crystal & case & theory & remark & Bader charge of that N [e] \\
\hline
N on O's site in amorphous InGaZnO4 of low density (4.75 g/cm³) & charge 0, with N bonded to Ga at 1.90 Å, Zn at 1.97 Å, In at 2.11 Å & DFT (r2SCAN) & a learned potential made the glass & -1.12 \\